Computed values

1. GaInSSe (space group P3m1), (0001) biaxial strain, ε = +1.2%: PBE+D3(BJ) (remark: without LO-TO splitting) highest zone-center phonon frequency 296 cm-1